First-principles data

V_O in amorphous In-Ga-Zn-O (In:Ga:Zn = 10:1:1 at. ratio) (177-atom sample no. 7) was studied in DD-PBE0 + transition-state theory with r²SCAN prefactors (remark: a learned potential made the glass; not checked against measurements; the highest saddle's energy is only estimated; corrected for the glass's own relaxation), where its Ea of defect diffusion in charge state +2, 100–400 °C equals 1.12 eV and its log10 of the Arrhenius prefactor of the diffusivity in cm²/s for charge +2 between 100 and 400 °C equals -2.5. the reaction SiI(CH3)3* → Si(CH3)3* + I* on Cu(111) was studied in optB88-vdW//rev-vdW-DF2 (remark: not checked against measurements), where its ΔE of reaction with adsorbates at infinite separation equals -0.58 eV. Within HSE06 on r²SCAN geometries, an O atom (bonded to 2 In and 1 Zn; 2.28 Å from the defect) at interstitial H (charge -1; as a hydroxyl; nearest metals Ga at 2.3 Å, In at 2.4 Å, In at 2.4 Å, Zn at 2.5 Å and Ga at 2.5 Å) in a-In–Ga–Zn–O with cation ratio In:Ga:Zn = 2:2:1 (remark: such values missed their lab check; a learned potential made the glass; it may ionize in a larger cell; metals trap two of the electrons, and in HSE06 such forms are almost never as stable as charge +1) is found to have a ¹⁷O quadrupole coupling C_Q (eQV_zz/h) of 5.19 MHz. Within binary-encounter-Bethe (BEB) theory on Hartree-Fock orbitals with an ωB97M-V threshold, gaseous SnMe3(tBu) (name: (tert-butyl)trimethyltin) (remark: not checked against measurements) is found to have a kiz (Maxwellian, Te = 2 eV) of 6.2e-16 m³/s, a kiz (Maxwellian, Te = 3 eV) of 4.8e-15 m³/s, a kiz (Maxwellian, Te = 5 eV) of 3.1e-14 m³/s and a kiz (Maxwellian, Te = 10 eV) of 1.6e-13 m³/s. Within ωB97X-D3(BJ), gaseous Mo(C4H6)⁺ (quartet, cation of: (butadiene)molybdenum) is found to have a Mo Hirshfeld charge of 0.85 e, a Hirshfeld charge on the butadiene ligand of 0.15 e, a Hirshfeld ρs(Mo) of 2.87 and a Hirshfeld spin population on the butadiene ligand of 0.13. an extra La atom in amorphous Al2O3 (charge +3, mean over cells) was studied in DD-PBE0 on r²SCAN geometries (remark: not checked against measurements; a learned potential made the glass; a lower path may be missing), where its ΔE‡ for 10 Å migration from the lowest-energy site equals 5.37 eV. Within RPBE, Co substituting for Cu at the Σ5 (310)[001] symmetric tilt grain boundary in θ-CuAl2 (one solute atom per 0.91 nm²) (remark: not checked against measurements) is found to have an energy change on moving the solute from a substitutional site in bulk CuAl₂ to the most stable segregation site of -0.10 eV. Within B2GP-PLYP-D3(BJ)//ωB97X-D3(BJ), the gas-phase dissociative ionization e⁻ + ZrCl3(OSiMe3) → ZrCl2(OSiMe3) + Cl⁺ + 2 e⁻ (remark: not checked against measurements) is found to have a thermochemical reaction threshold ΔE(0 K) of 17.96 eV. A C atom (bonded to H, O and 2 C) of intact adsorbed iPrOH on clean TiN(100) surface (coverage 0.86 per nm²) was studied in PBEsol ΔSCF on r²SCAN+rVV10 geometries (remark: not checked against measurements; the hole is probably overscreened in this small cell), where its core-level C 1s binding-energy shift (relative to C bonded to H, O and 2 C in gaseous iPrOH, after adding the adsorbate-free surface's work function) equals -1.52 eV. Within r²SCAN+rVV10, one He atom in organosilicate glass (SiCOH) with 25% of the bridging O atoms replaced by CH₂ (Si₃₂C₁₆O₄₈H₃₂ supercell) (remark: not checked against measurements; the glass is a bond-switching model) is found to have a dissolution energy at the most favourable site (referenced to the free gas, negative for binding, 5-cell median) of -0.03 eV and a ZPE-corrected solution energy at the most stable site (relative to the free gas, negative if bound, median of 5 cells) of -0.02 eV. Within B3LYP-D4/C-PCM, the second transition state in the aqueous cleavage of the Si-O bond of Si(OH)3-OAs(OH)2 (a cluster model of arsenic-doped oxide) by OH⁻ (3 further explicit waters, etchant at 1 mol/L, associative path; at this point: Si-O breaks) is found to have a distance between the central Si and the leaving O of 2.220 Å and an imaginary frequency magnitude of 181 1/cm. Ni (Fm-3m, #225) (in tension along [110], other stresses relaxed) was studied in DFT-PBEsol, where its lateral strain normal to both the tensile axis and [001] at 1% elongation equals 0.0 %, its lateral strain normal to both the tensile axis and [001] at 2.5% elongation equals 0.0 %, its lateral strain normal to both the tensile axis and [001] at 5% elongation equals 0.1 %, its lateral strain normal to both the tensile axis and [001] at 6.2% elongation equals 0.1 %, its lateral strain normal to both the tensile axis and [001] at 7.5% elongation equals 0.1 % and its lateral strain normal to both the tensile axis and [001] at 8.5% elongation equals 0.1 %. Within rev-vdW-DF2, atomic Si adsorbed on Si/Ti-terminated C54-TiSi2(131) (axes a < b < c) is found to have a net adsorbate charge (Bader partitioning of the electron density) of -0.23 e, a Δφ on adsorption at 1.11 nm² per adsorbate of 0.29 eV and a highest harmonic vibrational frequency of the adsorbate of 284 1/cm. A surface Zn atom (bonded to 3 O, and to N of the adsorbate; 1.6 Å below the adsorbate-free surface's top heavy atom) beside intact adsorbed aniline on hydroxylated (0001) surface of wurtzite ZnO with 5.6 bridging OH groups per nm² (coverage 0.92 per nm²) was studied in PBEsol ΔSCF on r²SCAN+rVV10 geometries (remark: the slab has an unscreened polarization field; the slab's own field lowers the top's lines by roughly 0.2 eV against the substrate's; a bond of the surface opens), where its Zn 2p3/2 CLS relative to the substrate component equals 0.16 eV. Within rev-vdW-DF2, the reaction CCHCH2CCCHCHC* → CCHCH2CC* + CHCHC* on Ru(0001) is found to have a length of the breaking C-C bond at the TS of 1.94 Å, an imaginary frequency of the transition state (magnitude, rigid slab) of 437 1/cm, a q_ads(TS), net Bader charge of -1.64 e and a ΔZPE‡ (forward) of -0.09 eV. AlCl₂* → AlCl* + Cl* on Mo(321) was studied in r²SCAN+rVV10//rev-vdW-DF2 (remark: the same calculation in rev-vdW-DF2 missed its lab check), where its forward activation barrier from the adsorbed reactant equals 0.10 eV.